First-principles data

When a surface Hf atom (bonded to 6 O, and to O of the adsorbate; 1.6 Å below the adsorbate-free surface's top heavy atom; one of 3 alike) beside intact adsorbed W(CO)6 on hydroxylated m-HfO2(-111) slab with 2.3 singly coordinated and 2.3 bridge-bonded OH groups per nm² of surface (adsorbed at an areal density of 0.76/nm²) is calculated with PBEsol ΔSCF on r2SCAN+rVV10 geometries (remark: its lab check passed, but had no case like this; a bond of the surface opens; less sure for a transition metal in a compound), the binding energy offset of the hafnium 4f7/2 photoemission peak from the substrate's own peak is 0.07 eV.

We ran PBEsol ΔSCF on r2SCAN+rVV10 geometries on a Hf atom (bonded to 4 Cl, and to 2 N of the surface) of intact adsorbed HfCl4 on silicon (100) surface (2×1) whose dimers each carry one hydrogen atom and one NH2 group, with all the groups on the same side of the row (adsorbed at an areal density of 0.85/nm²) (remark: not checked against measurements; less sure, as electrons probably drifted into a level that the hole pulls down; less sure for a transition metal in a compound) and found that its shift in Hf 4f7/2 core ionisation energy relative to hafnium attached to 4 Cl in HfCl4 gas is -3.11 eV.

When a Hf atom (in C6H20Hf2N3O3; bonded to 3 O, and to 2 O of the surface) of the adsorbed product of the step Hf-O-H* + Hf(NMe2)4 → Hf-O-Hf(NMe2)3* + HNMe2 (earlier: HfCl4 binds at O-H and loses Cl as HCl, then H2O replaces the grafted group's Cl with OH, releasing HCl (three times)) on α-cristobalite SiO2(101) surface with 4.9 single silanol groups per nm² (adsorbed at an areal density of 0.61/nm²) is calculated with r2SCAN ΔSCF on r2SCAN+rVV10 geometries (remark: not checked against measurements; the product may have lower forms; less sure, as electrons probably drifted into a level that the hole pulls down; less sure for a transition metal in a compound), the shift of the Hf 4f7/2 core-electron binding energy (CEBE) from that of Hf bonded to 4 N in an isolated Hf(NMe2)4 molecule is 2.24 eV and the final-state (screening) part of the Hf 4f7/2 shift (relative to Hf bonded to 4 N in gaseous Hf(NMe2)4) is -0.03 eV.